Crystal	System	Theory	Remark	Absolute value of C_Q(¹¹⁵In), averaged over 5 In-occupied sites [MHz]	¹¹⁵In C_Q magnitude (min. of 5 In sites) [MHz]	Largest ¹¹⁵In NMR quadrupolar coupling magnitude C_Q among 5 sites where the atom in question is indium [MHz]	1σ dispersion in the magnitude of C_Q (e²qQ/h) for ¹¹⁵In over 5 indium sites [MHz]
low-density a-InGaZnO$_4$ (ρ = 4.75 g/cm³)	nearest metal to an H on metal at an O vacancy holding two H (charge 0)	LAK on r2SCAN geometries	such values missed their lab check, which had only other elements; a learned potential made the glass	315	189	467	133